Computed values

DFT-r2SCAN run on LuScB2O6 [R-3] finished: lowest zone-centre optic mode frequency (negative when imaginary) = 131.1 cm-1